{"formula": "amorphous InGaZnO4 of low density (5.53 g/cm³)", "case": "O atom (of a hydroxyl; neighbours Zn at 2.03 Å (which has 4 O), Zn at 2.05 Å (4 O), In at 2.47 Å (6 O); H at 0.968 Å; 0.97 Å from the defect) at interstitial H (charge +1; as a hydroxyl; nearest metals Zn at 2.5 Å, Zn at 2.5 Å, In at 2.8 Å, Zn at 3.4 Å and In at 3.5 Å)", "xc": "HSE06 ΔSCF on r2SCAN geometries", "remark": "a learned potential made the glass; without the cell's charged background, about 0.2 eV higher per unit of positive charge", "core-level O 1s binding-energy shift (relative to its element's mean in the defect-free film) [eV]": 1.72}